Simulation summary

CaNi4SbP2 [P4/mmm]
functional: r²SCAN
elastic stiffness C11: 202 GPa
elastic stiffness C12: 60.8 GPa
elastic stiffness C13: 108 GPa
elastic stiffness C33: 142 GPa
elastic stiffness C44: 73.8 GPa
elastic stiffness C66: 27.9 GPa

Ta₅Nb₄Au [P4/mmm, tetragonal]
functional: r²SCAN
elastic stiffness C11: 278 GPa
elastic stiffness C12: 152 GPa
elastic stiffness C13: 155 GPa
elastic stiffness C33: 261 GPa
elastic stiffness C44: 41.9 GPa
elastic stiffness C66: 62.2 GPa

Sc₂P₃N₇ [P4̄2₁m, tetragonal]
functional: r²SCAN
elastic stiffness C11: 420 GPa
elastic stiffness C12: 157 GPa
elastic stiffness C13: 66.5 GPa
elastic stiffness C33: 364 GPa
elastic stiffness C44: 77.9 GPa
elastic stiffness C66: 169 GPa

Mg2MnIn3S8 [C2/m]
functional: r²SCAN
elastic stiffness C11: 105 GPa
elastic stiffness C12: 52.5 GPa
elastic stiffness C13: 46.2 GPa
elastic stiffness C22: 121 GPa
elastic stiffness C23: 43.9 GPa
elastic stiffness C33: 129 GPa

Ba₄CaSn₃O₁₂ [Im3̄m, cubic]
functional: r²SCAN
elastic stiffness C11: 236 GPa
elastic stiffness C12: 66.6 GPa
elastic stiffness C44: 51.4 GPa

SrLaMnTiO₆ [P1, triclinic]
functional: r²SCAN+U
elastic stiffness C44: 78.0 GPa
elastic stiffness C55: 78.7 GPa
elastic stiffness C66: 87.5 GPa
elastic stiffness C14: -15.5 GPa
elastic stiffness C15: -8.3 GPa
elastic stiffness C16: 9.6 GPa

SrInAlF₆ [P312, trigonal]
functional: r²SCAN
remark: elastically unstable
elastic stiffness C11: 61.5 GPa
elastic stiffness C12: 66.6 GPa
elastic stiffness C13: 19.3 GPa
elastic stiffness C33: 22.6 GPa
elastic stiffness C44: 7.3 GPa
elastic stiffness C15: 2.4 GPa

VNiCuZn [P4mm, tetragonal]
functional: r²SCAN
elastic stiffness C11: 262 GPa
elastic stiffness C12: 68.9 GPa
elastic stiffness C13: 139 GPa
elastic stiffness C33: 206 GPa
elastic stiffness C44: 113 GPa
elastic stiffness C66: 36.8 GPa

Sr₂Pt₂O₇ [Fd3̄m, cubic]
functional: r²SCAN
elastic stiffness C11: 230 GPa
elastic stiffness C12: 121 GPa
elastic stiffness C44: 81.9 GPa

Hg₂P₃Br [Pbcn, orthorhombic]
functional: r²SCAN
elastic stiffness C44: 19.2 GPa
elastic stiffness C55: 35.7 GPa
elastic stiffness C66: 25.8 GPa

Zr₈FeRh₃ [C222, orthorhombic]
functional: r²SCAN
elastic stiffness C11: 140 GPa
elastic stiffness C12: 99.1 GPa
elastic stiffness C13: 103 GPa
elastic stiffness C22: 166 GPa
elastic stiffness C23: 122 GPa
elastic stiffness C33: 145 GPa

Sc₂O₃ [R3̄c, rhombohedral]
functional: r²SCAN
elastic stiffness C11: 334 GPa
elastic stiffness C12: 160 GPa
elastic stiffness C13: 119 GPa
elastic stiffness C33: 265 GPa
elastic stiffness C44: 92.6 GPa
elastic stiffness C14: 11.9 GPa